Calculated properties

Ti(cyclo[CCHCHCHCHCH]) adsorbed on N/Ti-terminated TiN(100) by rev-vdW-DF2 → shortest bond from adsorbate Ti to surface N 1.97 Å, shortest bond from adsorbate Ti to surface Ti 2.92 Å, shortest bond from adsorbate C to surface Ti 2.18 Å, longest Ti-C bond length within the adsorbate 2.37 Å, longest C-C bond length within the adsorbate 1.46 Å
Ti(OMe)4 adsorbed on β-Si3N4(0001) with 6.0 NH2 and 6.0 NH per nm², intact molecule, surface coverage 0.67 nm^-2 by r2SCAN+rVV10 → shortest bond from adsorbate Ti to surface N 2.27 Å, shortest hydrogen bond (N-H···O, from the surface's H to the acceptor) 2.01 Å, largest change in Ti-O bond length on adsorption 0.064 Å
Ti(NMe2)4 adsorbed on bare cubic TaN(100), distorted, intact molecule, surface coverage 0.65 nm^-2 by vdW-DF2 (remark: partly dissociated, with a bond stretched by over 18%; the thin slab distorts; the surface is metastable, as it has a lower form) → shortest bond from adsorbate Ti to surface N 2.01 Å
Ti(OiPr)4 adsorbed on bare AlN(10-10), intact molecule, surface coverage 0.59 nm^-2 by r2SCAN+rVV10 → shortest bond from adsorbate Ti to surface N 1.96 Å, shortest bond from adsorbate O to surface Al 1.79 Å, largest change in Ti-O bond length on adsorption 0.302 Å, largest change in C-O bond length on adsorption 0.048 Å, largest change in C-H bond length on adsorption 0.015 Å